Computed values

DFT-HSE06 run on CdZn3Te4 (R3m), (11-20) surface, 6.5 Å film finished: average nearest-neighbor distance = 2.637 Å, film thickness measured between the outermost atomic centers = 5.050 Å, minimum nearest-neighbour distance = 2.594 Å
r2SCAN+D3(BJ) run on Hf2Zr2VSe10 (C2/m), sheet, 2 layers finished: calculated band gap = 0.00 eV
GAM run on trigonal NbWIrO₉ (P3), neutral native Nb interstitial (Nbᵢ), 36-atom host supercell, chemical potentials taken from the elemental phases (remark: doubtful: it includes the strain energy of another functional's geometry) finished: E_form = -7.42 eV
r2SCAN+rVV10 run on tetragonal GeSe₂ (I4̄2d), substitutional Sn on the Ge site (SnGe), 1-in-10 replacement finished: calculated maximum gap around the Fermi energy = 1.814 eV, calculated gap between the highest occupied and lowest unoccupied levels = 1.814 eV; vs measured: undoped GeSe2 (amorphous): optical gap = 2.2 eV (optical absorption)
HSE12s run on tetragonal FeCoPt₄Ni₂ (100) surface (I4/mmm), thickness t = 7.6 Å (remark: doubtful) finished: electron work function = 4.68 eV
DFT-HSE06 run on ScZr2Zn3 (P4/mmm), (101) surface, 12.4 Å film finished: calculated band gap = 0.00 eV
DFT-HSE06 run on tetragonal CaNi₂Ga₂ (100) surface (I4/mmm), thickness t = 6.1 Å finished: electronic density of states near the Fermi level (within about 0.2 eV) = 0.355 states/eV per atom
DFT-HSE06 run on monoclinic Sn₂Si₆C₅Ge₃ (Pm) finished: electronic density of states near the Fermi level (within about 0.4 eV) = 0.125 states/eV per atom
r2SCAN+D3(BJ)-ATM+SOC run on monoclinic TaMoSe₄ (Pm) finished: calculated band gap = 0.00 eV
DFT-HSE06 run on Y2ScIn3Se6 (C2/m), (010) surface, 18.0 Å film finished: specific surface energy = 0.61 J m-2
DFT (LDA) run on CdZnTe2 (R3m), Al substituting for Zn, 1 in 7 (remark: doubtful: it includes the strain energy of another functional's geometry) finished: substitutional energy = 0.71 eV
DFT-PBEsol run on tetragonal W₂Ag₂CuAl₃ (P4mm) finished: electronic density of states near the Fermi level (within about 0.4 eV) = 0.598 states/eV per atom